Computed values

## trigonal CdYCsCl₆ (space group P312)
PET-OMAD-S (machine-learned potential) results
bulk elastic modulus: 13 GPa

## simple cubic Bi
LDA (VWN) results
electronic density of states near the Fermi level (within about 0.2 eV): 0.552 states/eV per atom
mean Fermi speed: 16.87 10⁵ m/s

## rhombohedral TaNi₂YO₆ (space group R3), in the ScNi₂TaO₆ lattice
HSE06 results
magnetic moment per atom: 0.00 μB/atom

## Ba2BiTaO6 (space group C2/m)
HSE06 results
onset of the high-absorption region (α ≥ 10/μm): 4.277 eV
reflectance R at λ = 589 nm: 13.80 %
589 nm refractive index: 2.182
extinction coefficient k at 589 nm: 0.000
193 nm refractive index: 2.642
extinction coefficient k at 193 nm: 1.095

## rhombohedral In₂Li₃ (space group R3̄m), -1% equibiaxial strain in (0001)
r²SCAN results
lattice strain Δd/d_0 of the (0001) planes: 0.156 %

## orthorhombic RuSi₃O₈ (space group Immm)
PBEsol results
E_f: -2.29 eV per atom

## orthorhombic CuCaO₂ (space group Cmmm), +3% equibiaxial strain in (010), other strain components zero
r²SCAN results
electronic density of states near the Fermi level (within about 0.2 eV): 0.279 states/eV per atom
E_strain: 18.95 meV atom⁻¹
mean in-plane stress (negative in compression): 8.111 GPa

## orthorhombic VGaO₄ (space group Cmmm), in the GaTaO₄ lattice
PBEsol results
Hill shear modulus: 77.85 GPa
polycrystalline Young's modulus (Hill): 189.2 GPa
isotropic Poisson ratio (VRH): 0.215
longitudinal wave speed c_L in a polycrystal: 6.767 km s⁻¹
aggregate shear-wave velocity V_S: 4.076 km s⁻¹

## monoclinic TiMoSe₄ (space group C2/m)
SCAN+rVV10 results
remark: doubtful: it includes the strain energy of another functional's geometry
E_f: -0.81 eV per atom

## orthorhombic Zn₂HgCdTe₄ (space group Amm2), Cm ordering, 46% unlike pairs
GLLB-SC results
m_e*: 0.06 m_0

## tetragonal WMoSi₄ (space group P4/nmm), -1% equibiaxial strain in (001)
r²SCAN results
atomic volume: 13.2 A^3/atom

## tetragonal VNa₂CsSe₄ (space group I4̄2m)
PBEsol results
E_f: -0.91 eV per atom